CaZn7O8 (space group P3m1) / r2SCAN+rVV10 / electron effective mass 0.22 electron masses
Sb4TeSe3Cl4 (space group P3m1) / r2SCAN+D3(BJ) / electron effective mass 0.27 electron masses
Mg2CdZnTe4 (space group Cm), [001] axis strained uniaxially by -0.5% / GGA-PBEsol / electron effective mass 0.13 electron masses
KTlCa2Br6 (space group R3) / SCAN / electron effective mass 0.77 electron masses
NaF5 (space group I41/amd) / HLE17 / electron effective mass 0.51 electron masses
LaTaO4 (space group P-4m2) / r²SCAN / electron effective mass 0.85 electron masses
CsPbBr3 (space group P4/mbm), [001] axis strained uniaxially by -2% / LDA (remark: doubtful: the result may have an error that comes from the set-up or the analysis) / electron effective mass 0.26 electron masses
C12O12Ru4S4 (space group I-43m), pressure: 4.5 GPa / TASK / electron effective mass 3.22 electron masses
BaAgAlF6 (space group P312), at 1.5 GPa / AM05 / electron effective mass 0.61 electron masses
C5FeS5 (space group C2/c) / r2SCAN+rVV10 / electron effective mass 2.96 electron masses
CdSc2S4 (space group R-3m) / rSCAN / electron effective mass 0.88 electron masses
Mg2GaVO6 (space group R3), using the Mg2InVO6 cell parameters / HSE06 / electron effective mass 1.23 electron masses
BeCd4S5 (space group I-4), +0.75% isotropic strain within the (001) plane / HSE06 / electron effective mass 0.20 electron masses
SiC (space group P3m1), +1% isotropic strain within the (11-20) plane / revTPSS / electron effective mass 0.34 electron masses; vs expt.: unstrained SiC (α, wurtzite, P63mc): electron mass 0.6 m_e
C12H14N4O6Zn (space group P-1), pressure: 2 GPa / LDA / electron effective mass 1.63 electron masses
WO3 (space group Pbcn), at 8 GPa / GGA-PBEsol (remark: doubtful: the result may have an error that comes from the set-up or the analysis) / electron effective mass 0.40 electron masses; vs expt.: WO3 (P21/c) at ambient pressure: electron mass 0.9 m_e (298 K, approximate value)
Li2ZnGeSe4 (space group Pmn21) / GGA-PBEsol / electron effective mass 0.20 electron masses
C10H24Cu2N4O8 (space group P-1) / rev-vdW-DF2+U (remark: not the ground state; doubtful) / electron effective mass 5.09 electron masses
C3H12GaN (space group R3m), at 4 GPa / r2SCAN+D4 (remark: doubtful) / electron effective mass 1.67 electron masses
BaPbTe2 (space group P4/mmm) / vdW-DF-C09 / electron effective mass 0.14 electron masses
BaIn2SnO6 (space group R-3) / LDA / electron effective mass 0.32 electron masses
Na2CN2 (space group C2/m) / HSE06 / electron effective mass 0.65 electron masses
C5H8N4O4 (space group Cc) / r2SCAN+D4 / electron effective mass 4.08 electron masses
KMgPO4 (space group P21/c) / r²SCAN / electron effective mass 0.52 electron masses